First-principles data

compound & symmetry & theory & remark & result \\
\hline
orthorhombic Zn$_2$Cd$_2$S$_3$Se & Amm2 & mBJ & - & directional harmonic mean hole mass ⟨1/m$_h$*⟩⁻¹ 0.556 m_0 \\
hexagonal PdBaO$_3$ & P6$_3$mc & DFT-PBEsol & doubtful & directional harmonic mean hole mass ⟨1/m$_h$*⟩⁻¹ 3.166 m_0 \\
tetragonal NaK$_2$SbO$_4$ & I$\bar{4}$ & DFT (LDA) & doubtful & directional harmonic mean hole mass ⟨1/m$_h$*⟩⁻¹ 5.464 m_0 \\
monoclinic AuSbO$_4$ & C2/c & DFT-PBEsol & doubtful & directional harmonic mean hole mass ⟨1/m$_h$*⟩⁻¹ 4.045 m_0 \\
LiLaSTe & P3m1 & DFT-r2SCAN & - & directional harmonic mean hole mass ⟨1/m$_h$*⟩⁻¹ 0.584 m_0 \\
trigonal InSrO$_6$I & P312 & GAM & - & directional harmonic mean hole mass ⟨1/m$_h$*⟩⁻¹ 4.729 m_0; Voigt–Reuss–Hill shear modulus 39.91 GPa; aggregate Young's modulus Y (VRH) 103.1 GPa; second-order elastic constant C$_{11}$ 183.5 GPa; second-order elastic constant C$_{12}$ 89.14 GPa \\
hexagonal CdCsP & P$\bar{6}$m2 & DFT-r2SCAN & - & directional harmonic mean hole mass ⟨1/m$_h$*⟩⁻¹ 0.213 m_0 \\
orthorhombic Ga$_2$InIr$_3$Hf$_3$Mg$_3$ & Imm2 & DFT-PBEsol & doubtful & directional harmonic mean hole mass ⟨1/m$_h$*⟩⁻¹ 0.560 m_0 \\
monoclinic CdZn$_3$Pb$_2$O$_6$ & C2 & r²SCAN+D3(BJ) & doubtful & directional harmonic mean hole mass ⟨1/m$_h$*⟩⁻¹ 0.939 m_0 \\
tetragonal NaCsH$_2$I$_4$ & I422 & DFT-PBEsol & - & directional harmonic mean hole mass ⟨1/m$_h$*⟩⁻¹ 0.769 m_0 \\
trigonal SnBaSeO$_6$ & P312 & DFT-r2SCAN & doubtful & directional harmonic mean hole mass ⟨1/m$_h$*⟩⁻¹ 6.801 m_0 \\
orthorhombic YInSc$_3$N$_5$ & Imm2 & DFT (LDA) & - & directional harmonic mean hole mass ⟨1/m$_h$*⟩⁻¹ 0.446 m_0 \\
monoclinic BiLaLi$_2$Te$_4$ & P2/m & rMS-RPBEl & - & directional harmonic mean hole mass ⟨1/m$_h$*⟩⁻¹ 0.292 m_0 \\
tetragonal Cu$_4$SrBaO$_4$ & I$\bar{4}$m2 & DFT-PBEsol & - & directional harmonic mean hole mass ⟨1/m$_h$*⟩⁻¹ 1.343 m_0; Voigt–Reuss–Hill shear modulus 24.75 GPa; aggregate Young's modulus Y (VRH) 67.28 GPa; highest zone-center phonon frequency of the computed cell 598.1 cm⁻¹; mixing energy relative to BaCu$_2$O$_2$ and SrCu$_2$O$_2$ in the I41/amd structure 6.736 meV atom⁻¹; Hill-averaged Poisson ratio 0.359 \\
rhombohedral Te$_5$Se$_3$O$_{18}$ & R3 & rVV10 & doubtful & directional harmonic mean hole mass ⟨1/m$_h$*⟩⁻¹ 2.600 m_0 \\
monoclinic AuAs$_3$O$_8$ & C2/m & DFT-PBEsol & doubtful & directional harmonic mean hole mass ⟨1/m$_h$*⟩⁻¹ 3.639 m_0 \\